DFT results

crystal; symmetry; theory; result; measured
MoNi14V; #44; DFT-r2SCAN; "crystal density 9.294 g/cc; mean nearest-neighbour distance 2.460 Å; a-axis lattice constant 4.978 Å; lattice constant b 8.065 Å; c 8.621 Å; average distance between V and its 12 nearest neighbours 2.476 Å"; -
Ag2Au2CuNi4; #12; DFT-r2SCAN; "crystal density 12.24 g/cc; mean nearest-neighbour distance 2.589 Å; a-axis lattice constant 8.482 Å; lattice constant b 3.711 Å; c 8.210 Å; β (conventional cell) 107.6 deg"; -
AlBi4PbSr2; #51; DFT-r2SCAN; "crystal density 8.391 g/cc; mean nearest-neighbour distance 3.438 Å; a-axis lattice constant 7.214 Å; lattice constant b 4.727 Å; c 14.45 Å; average distance between Pb and its 12 nearest neighbours 3.573 Å"; -
AlCa2GaIn2Mg10; #5; DFT-PBEsol; "crystal density 2.921 g/cc; mean nearest-neighbour distance 2.949 Å; average distance between Ga and its 9 nearest neighbours 3.005 Å; average distance between Al and its 9 nearest neighbours 3.028 Å"; -
CLi2O3; #194; DFT-HSE06; "crystal density 2.141 g/cc; mean nearest-neighbour distance 1.603 Å; a-axis lattice constant 4.879 Å; c 5.561 Å; average distance between Li and its 6 nearest neighbours 2.260 Å"; CLi2O3 (C2/c): density 2.11 g/cm³ (273 K)
Au2Co3Cu2N2Ni; #69; DFT-r2SCAN; "crystal density 11.36 g/cc; mean nearest-neighbour distance 2.068 Å; a-axis lattice constant 7.544 Å; lattice constant b 7.548 Å; c 8.053 Å; average distance between Ni and its 2 nearest neighbours 1.886 Å"; -
Br4CsH2Rb; #97; DFT-HSE06; "crystal density 3.284 g/cc; mean nearest-neighbour distance 2.201 Å; a-axis lattice constant 7.715 Å; c 9.174 Å; mean nearest-neighbour (NN) separation for bromine 1.699 Å"; -
Nb5TaTiV5; #10; DFT-r2SCAN; "crystal density 8.178 g/cc; mean nearest-neighbour distance 2.681 Å; a-axis lattice constant 5.564 Å; lattice constant b 4.396 Å; c 7.873 Å; β (conventional cell) 90.98 deg"; -
HfOSc3; #8; DFT-r2SCAN; "crystal density 5.787 g/cc; mean nearest-neighbour distance 2.306 Å; a-axis lattice constant 10.29 Å; lattice constant b 6.473 Å; c 5.675 Å; β (conventional cell) 90.03 deg"; -
HfNi5; #216; DFT-r2SCAN; "crystal density 10.81 g/cc; mean nearest-neighbour distance 2.458 Å; a-axis lattice constant 6.619 Å; average distance between Ni and its 6 nearest neighbours 2.420 Å"; a = 6.69 Å (fcc)
Ag3Ba3CaPd3Sr2; #5; DFT-r2SCAN; "crystal density 5.754 g/cc; mean nearest-neighbour distance 3.048 Å; a-axis lattice constant 10.43 Å; lattice constant b 11.75 Å; c 6.455 Å; β (conventional cell) 112.0 deg"; -
AuBaCu2Pt2; #66; DFT-r2SCAN; "crystal density 12.46 g/cc; mean nearest-neighbour distance 2.724 Å; a-axis lattice constant 5.651 Å; lattice constant b 9.467 Å; c 8.489 Å; average distance between Au and its 8 nearest neighbours 2.746 Å"; -
Ag2Nb2SeS5; Cm; DFT-r2SCAN; "crystal density 5.611 g/cc; mean nearest-neighbour distance 2.509 Å; a-axis lattice constant 14.08 Å; lattice constant b 3.417 Å; c 7.881 Å; β (conventional cell) 90.32 deg"; -
SSb4SeTe4; #6; rev-vdW-DF2; "crystal density 5.984 g/cc; mean nearest-neighbour distance 2.875 Å; a-axis lattice constant 7.252 Å; lattice constant b 4.205 Å; c 10.30 Å; β (conventional cell) 101.6 deg"; -
Eu2Ge3Mg4Si; #38; DFT-PBEsol; "crystal density 4.998 g/cc; mean nearest-neighbour distance 2.725 Å; a-axis lattice constant 6.130 Å; lattice constant b 6.123 Å; c 11.46 Å; average distance between Ge and its 5 nearest neighbours 2.668 Å"; -
Fe5GaIr3Ni3; #5; DFT-PBEsol; "crystal density 12.82 g/cc; mean nearest-neighbour distance 2.519 Å; a-axis lattice constant 12.55 Å; lattice constant b 5.163 Å; c 4.405 Å; β (conventional cell) 91.08 deg"; -